DFT results

| crystal | space group | functional | result |
|---|---|---|---|
| CoTa₂Ti₂ | #139 | r2SCAN | mean Bader basin volume (Ti) 11.0 Å³; mean Bader basin volume (Ta) 19.8 Å³; mean Bader basin volume (Co) 18.2 Å³ |
| Al₇AuSr₂ | #99 | r2SCAN | mean Bader basin volume (Sr) 19.1 Å³; mean Bader basin volume (Au) 37.0 Å³; mean Bader basin volume (Al) 20.2 Å³ |
| Bi₈S₃ | #166 | r2SCAN+rVV10 | mean Bader basin volume (Bi) 32.0 Å³; mean Bader basin volume (S) 27.5 Å³ |
| Ba₂CaF₈ | #12 | r2SCAN | mean Bader basin volume (Ba) 23.7 Å³; mean Bader basin volume (Ca) 11.6 Å³; mean Bader basin volume (F) 15.2 Å³ |
| Al₂SnTe | #122 | r2SCAN+rVV10 | mean Bader basin volume (Al) 12.3 Å³; mean Bader basin volume (Sn) 47.9 Å³; mean Bader basin volume (Te) 47.6 Å³ |
| Zr2Fe | Pnma | r2SCAN | mean Bader basin volume (Zr) 17.1 Å³; mean Bader basin volume (Fe) 22.9 Å³ |
| BiCaF₅ | #15 | r2SCAN | mean Bader basin volume (Ca) 12.3 Å³; mean Bader basin volume (Bi) 18.2 Å³; mean Bader basin volume (F) 18.4 Å³ |
| IrMgPtSc | #99 | r2SCAN | mean Bader basin volume (Sc) 9.4 Å³; mean Bader basin volume (Mg) 5.1 Å³; mean Bader basin volume (Ir) 24.9 Å³; mean Bader basin volume (Pt) 24.8 Å³ |
| MoO₈RbS₂ | #147 | r2SCAN+U | mean Bader basin volume (Rb) 26.6 Å³; mean Bader basin volume (Mo) 12.6 Å³; mean Bader basin volume (S) 3.5 Å³; mean Bader basin volume (O) 15.8 Å³ |
| CuInSSe | #160 | r2SCAN | mean Bader basin volume (Cu) 15.1 Å³; mean Bader basin volume (In) 20.5 Å³; mean Bader basin volume (Se) 29.0 Å³; mean Bader basin volume (S) 27.4 Å³ |
| CeCuMgS₃ | #11 | r2SCAN | mean Bader basin volume (Ce) 19.9 Å³; mean Bader basin volume (Cu) 11.9 Å³; mean Bader basin volume (Mg) 5.7 Å³; mean Bader basin volume (S) 27.3 Å³ |
| AgCaCuLa | #216 | r2SCAN | mean Bader basin volume (Ca) 14.9 Å³; mean Bader basin volume (La) 24.9 Å³; mean Bader basin volume (Cu) 27.9 Å³; mean Bader basin volume (Ag) 31.5 Å³ |
| MnRh₂V | #123 | r2SCAN | mean Bader basin volume (V) 9.8 Å³; mean Bader basin volume (Mn) 10.7 Å³; mean Bader basin volume (Rh) 17.0 Å³ |
| CdF₆HgTl₂ | #12 | r2SCAN | mean Bader basin volume (Tl) 27.9 Å³; mean Bader basin volume (Hg) 17.6 Å³; mean Bader basin volume (Cd) 13.9 Å³; mean Bader basin volume (F) 14.5 Å³ |
| BiCoPaO5 | C2/c | r2SCAN+U | mean Bader basin volume (Bi) 20.3 Å³; mean Bader basin volume (Co) 12.0 Å³; mean Bader basin volume (Pa) 15.9 Å³; mean Bader basin volume (O) 15.0 Å³ |
| Ag₄Ga₅Zn₂ | #12 | r2SCAN | mean Bader basin volume (Ag) 17.8 Å³; mean Bader basin volume (Zn) 14.5 Å³; mean Bader basin volume (Ga) 16.6 Å³ |
| Al₈LaMg₃ | #156 | r2SCAN | mean Bader basin volume (La) 23.4 Å³; mean Bader basin volume (Mg) 7.5 Å³; mean Bader basin volume (Al) 23.5 Å³ |
| NbV5Cr6 | Immm | r2SCAN | mean Bader basin volume (Nb) 15.8 Å³; mean Bader basin volume (V) 11.7 Å³; mean Bader basin volume (Cr) 14.1 Å³ |
| Cl₆In₂SnZn | #1 | r2SCAN+rVV10 | mean Bader basin volume (Zn) 12.4 Å³; mean Bader basin volume (In) 30.2 Å³; mean Bader basin volume (Sn) 25.1 Å³; mean Bader basin volume (Cl) 30.4 Å³ |
| LiNaRb₂Te₂ | #72 | r2SCAN+rVV10 | mean Bader basin volume (Rb) 31.7 Å³; mean Bader basin volume (Na) 10.3 Å³; mean Bader basin volume (Li) 4.3 Å³; mean Bader basin volume (Te) 63.0 Å³ |
| Cu₂TiZr | #225 | r2SCAN | mean Bader basin volume (Zr) 14.9 Å³; mean Bader basin volume (Ti) 12.2 Å³; mean Bader basin volume (Cu) 18.4 Å³ |
| La3Mg2Ag4 | C2/m | r2SCAN | mean Bader basin volume (La) 25.7 Å³; mean Bader basin volume (Mg) 9.9 Å³; mean Bader basin volume (Ag) 33.1 Å³ |
| Pd2CuAu2 | C2/m | r2SCAN | mean Bader basin volume (Pd) 15.4 Å³; mean Bader basin volume (Cu) 11.3 Å³; mean Bader basin volume (Au) 17.3 Å³ |
| CoGaHf₄ | #124 | r2SCAN | mean Bader basin volume (Hf) 18.1 Å³; mean Bader basin volume (Co) 19.0 Å³; mean Bader basin volume (Ga) 21.5 Å³ |